rutile TiO2 with 1 In for Ti and 1 interstitial Li in 16 formula units, lowest arrangement found, stress-free, space group P1
functional: r2SCAN+rVV10
remark: not checked against measurements; the rutile cell can't hold a distortion that may lower it
mean Ti–X distance (X = bonded atom): 1.950 Å
shortest Ti bond length: 1.834 Å
Ti-site ECoN: 5.7
maximum displacement d_max of Ti from its ideal site: 0.26 Å
mean In–X distance (X = bonded atom): 2.116 Å
shortest In bond length: 2.105 Å